First-principles data

the reaction Mo((CH3)3CN)2(CH3)Cl* → Mo((CH3)3CN)2Cl* + CH3* on Mo(110) / harmonic transition-state theory on optB88-vdW//rev-vdW-DF2 (remark: the same calculation in rev-vdW-DF2 missed its lab check on barriers; further bonds break past the saddle) / log10 of the reverse rate constant in s⁻¹ at 300 °C, per site at unit coverages: 8.1
the reaction CH3NH2* → CH2NH2* + H* on Mo/N-terminated β-Mo2N(001) / harmonic transition-state theory on rev-vdW-DF2 (remark: this method missed its lab check on barriers; the program warned about an electronic state) / log10 of the reverse rate constant in s⁻¹ at 300 °C, per site at unit coverages: 4.1
the reaction CCHCC* → CHC* + C2* on Al/Co-terminated CoAl(110) / harmonic transition-state theory on r2SCAN+rVV10//rev-vdW-DF2 (remark: the same calculation in rev-vdW-DF2 missed its lab check on barriers; the program warned about an electronic state; the slab's lower magnetic state isn't used) / log10 of the reverse rate constant in s⁻¹ at 300 °C, per site at unit coverages: 6.9
the reaction MoO2Cl2* + SiCl3* → MoO2Cl* + SiCl4* on Si-terminated tetragonal MoSi2(112) / harmonic transition-state theory on r2SCAN+rVV10//rev-vdW-DF2 (remark: the same calculation in rev-vdW-DF2 missed its lab check on barriers; the surface itself rearranges; further bonds break past the saddle) / log10 of the reverse rate constant in s⁻¹ at 300 °C, per site at unit coverages: 0.7
Al(CH3)3Cl* + RhCl2* → Al(CH3)2Cl* + Rh(CH3)Cl2* on Rh(111) / harmonic transition-state theory on optB88-vdW//rev-vdW-DF2 (remark: the same calculation in rev-vdW-DF2 missed its lab check on barriers; only an estimate, as no saddle converged; further bonds break past the saddle) / log10 of the reverse rate constant in s⁻¹ at 300 °C, per site at unit coverages: 3.1
decomposition of surface-bound O3 to surface-bound O2 and O on Ir(111) already carrying 5.8 O adatoms per nm², in-plane cell area 1.03 nm² / harmonic transition-state theory on rev-vdW-DF2 (remark: this method missed its lab check on clean surfaces' barriers; no saddle was found on the path) / log10 of the reverse rate constant in s⁻¹ at 300 °C, per site at unit coverages: -1.4 / log10 of the reactive sticking probability at 300 °C, assuming no blocking by the layer: 0.0
surface reaction CH2ICO_ads → CHICO_ads + H_ads on single-crystal Ru(0001) / harmonic transition-state theory on r2SCAN+rVV10//rev-vdW-DF2 (remark: the same calculation in rev-vdW-DF2 missed its lab check on barriers; only an estimate, as no saddle converged; a reactant or product has no intact minimum) / log10 of the reverse rate constant in s⁻¹ at 300 °C, per site at unit coverages: 5.8
the reaction CNH2* → CNH* + H* on Si-terminated C54-TiSi2(111) / harmonic transition-state theory on optB88-vdW//rev-vdW-DF2 (remark: the same calculation in rev-vdW-DF2 missed its lab check on barriers; the surface itself rearranges) / log10 of the reverse rate constant in s⁻¹ at 300 °C, per site at unit coverages: 4.9
CH3CH2CH3* dissociation to CH3CH2CH2* + H* on the (110) face of the γ phase of TiAl, Al-terminated / harmonic transition-state theory on optB88-vdW//rev-vdW-DF2 (remark: the same calculation in rev-vdW-DF2 missed its lab check on barriers; a lower minimum than the products' lies just after the saddle) / log10 of the reverse rate constant in s⁻¹ at 300 °C, per site at unit coverages: 1.2
reaction of Al(CH3CH(CH2)CH3)3* with CuCl* to form Al(CH3CH(CH2)CH3)3Cl* and Cu* on aluminum-terminated θ-CuAl2(001) / harmonic transition-state theory on RPBE//rev-vdW-DF2 (remark: the surface itself rearranges; only an estimate, as no saddle converged; further bonds break past the saddle) / log10 of the reverse rate constant in s⁻¹ at 300 °C, per site at unit coverages: -1.8
reaction Al(dmap)Cl2* → AlCl2* + dmap* on Al/Ni-terminated NiAl(110), dmap: 1-dimethylamino-2-propoxide / harmonic transition-state theory on r2SCAN+rVV10//rev-vdW-DF2 (remark: the same calculation in rev-vdW-DF2 missed its lab check on barriers; DFT didn't follow the whole path) / log10 of the reverse rate constant in s⁻¹ at 300 °C, per site at unit coverages: 8.4 / log10 γ at 300 °C, γ = reaction probability per gas-surface collision: -0.2
Nb(CH3)2Cl* → Nb(CH3)Cl* + CH3* on Si-terminated NbSi2(10-12) / harmonic transition-state theory on optB88-vdW//rev-vdW-DF2 (remark: the same calculation in rev-vdW-DF2 missed its lab check on barriers) / log10 of the reverse rate constant in s⁻¹ at 300 °C, per site at unit coverages: 3.5
surface reaction SiI(CH3)2_ads → Si(CH3)2_ads + I_ads on single-crystal Cu(111) / harmonic transition-state theory on r2SCAN+rVV10//rev-vdW-DF2 (remark: the same calculation in rev-vdW-DF2 missed its lab check on barriers) / log10 of the reverse rate constant in s⁻¹ at 300 °C, per site at unit coverages: 11.1